{"compound": "RbKSe3", "space_group": "#36", "method": "MACE-MPA-0 (machine-learned potential)", "remark": "without LO-TO splitting", "highest-frequency Γ mode without LO–TO splitting [1/cm]": 227}